Simulation summary

compound  space group  system  functional  remark  result
delafossite ScAgO<sub>2</sub>  R-3m  (11-20)-oriented surface, film 4.8 angstroms in thickness  HSE  -  theoretical smallest direct gap 3.683 eV
Al1 As3 Ga2  R3  neutral V<sub>Al</sub> (site 1 of 2), 48 atoms per supercell, pure elements as reference  r²SCAN  -  formation energy 4.32 eV
Bi1 Nb1 O6 Sr2  R3  -  RS-DDH  -  theoretical widest gap near the Fermi level 4.564 eV; theoretical gap between filled and empty levels 4.564 eV
Fe5Co6Si  Immm  neutral Fe vacancy (site 2 of 3), 24-atom cell  r²SCAN  -  mean outward shift of the defect site's first shell of neighbours 0.013 Å; largest shift of a host atom 0.035 Å
BaMg2P2O8  P-3  -  DD-RSH-CAM  -  theoretical band gap 9.53 eV
Pd6 Sb1 Sc1  P4/mmm  -  GGA-PBEsol  -  density of states within about 0.4 eV of the Fermi level 0.417 states/eV per atom
Al4 Ge2 Ni1 Y1  R-3m  -  SevenNet-0 (machine-learned potential)  -  bulk modulus 86 GPa
Cu3 In2 O6 Sc1  C2/m  -  AM05  -  volume 13.6 Å³/atom
Mg1 Pd2 Y1  P4/mmm  neutral V<sub>Mg</sub>, periodic cell with 32 atoms  r²SCAN  -  mean outward shift of the defect site's first shell of neighbours 0.047 Å; largest shift of a host atom 0.211 Å
Hf2 Ni2 Zn3  C2/m  (100)-oriented surface, film 4.1 angstroms in thickness  LDA  doubtful: it includes the strain energy of another functional's geometry  surface energy 2.53 J/m2
Cr1 Ta2  I4/mmm  Sb<sub>Cr</sub>, 1 out of 9  HISS  -  density of states within about 0.4 eV of the Fermi level 0.457 states/eV per atom
As2 In3 P1  I-4m2  -  r²SCAN  -  volume 27.5 Å³/atom